DFT results

chloranil (C6Cl4O2), (001)-plane biaxial strain: +4.5%, cell clamped out of plane / CHGNet 0.3.0+D3(BJ) (machine-learned potential) (remark: doubtful: it relaxed to a cell whose proportions differ from the given one's by over 8%) / mean in-plane stress σ_∥ (positive = tensile) 0.548 GPa